According to PET-MAD-S 1.6 (machine-learned potential), Br1 F2 Na1 (space group P6₃/mmc, hexagonal) has a formation energy of -1.85 eV atom⁻¹.
At the PET-OMat-S (machine-learned potential) level, ordered In₀.₇₅Ga₀.₂₅P₀.₇₅Sb₀.₂₅ (space group R3m, rhombohedral) (-1.5% uniaxial strain along [1-100]) shows an E_strain of 1.502 meV/atom and a uniaxial stress (tension positive) of -1.180 GPa.